* Al$_{4}$N$_{3}$P in P3m1, trigonal, point defect Li$_\text{i}^{0}$, 32-atom supercell: PBEsol near-Fermi-level density of states (DOS, window half-width ≈ 0.4 eV) 0.119 states/eV per atom
* ThCu$_{2}$ in P6/mmm, hexagonal, point defect Co$_\text{Cu}$, 16.7% Co doping: r²SCAN near-Fermi-level density of states (DOS, window half-width ≈ 0.4 eV) 0.712 states/eV per atom
* RbAuBr3 in C2/m, (010) surface, 7.5 Å film: PBE calculated E$_{g}$^dir 1.239 eV
* ordered PbSe$_{0.5}$Te$_{0.5}$(11$\bar{2}$0) in R$\bar{3}$m, rhombohedral, film thickness 9.0 Å: PBE EA 3.74 eV
* PtS$_{2}$ in P$\bar{3}$m1, trigonal, sheet, 3 ML: PBE+D3(BJ) average nearest-neighbour interatomic distance 2.392 angstrom, vertical distance between the top and bottom atoms 11.90 angstrom, mean spacing of neighbouring layers 4.723 angstrom
* In$_{2}$Ga$_{3}$PAs$_{4}$(100) in I$\bar{4}$m2, tetragonal, film thickness 6.1 Å: PBE+D3(BJ) calculated bandgap 0.22 eV
* Ga4B2Sb3P3 in P1: optB88-vdW (remark: doubtful: it includes the strain energy of another functional's geometry) mixing energy relative to Ga$_{2}$BP$_{3}$ and Ga$_{2}$BSb$_{3}$ in the Cc structure 89.37 meV atom⁻¹
* ThCr2Si2-type BaRh2As2 in I4/mmm, (101) surface, 7.7 Å film: PBEsol γ$_{surf}$ 0.90 J/m²
* In$_{2}$GaPAs$_{2}$(11$\bar{2}$0) in P3m1, trigonal, film thickness 8.3 Å: PW91 EA 3.96 eV
* Sr$_{3}$HfNb$_{2}$O$_{9}$ in Cmmm, orthorhombic: PBE calculated bandgap 0.00 eV
* CoNi$_{3}$Si$_{8}$ in Cmmm, orthorhombic: PBE unit-cell parameter a 7.648 angstrom, unit-cell parameter b 10.79 angstrom, lattice parameter c 3.830 angstrom
* CrGaO3 in R3c: r²SCAN unit-cell parameter a 5.006 angstrom, lattice parameter c 13.50 angstrom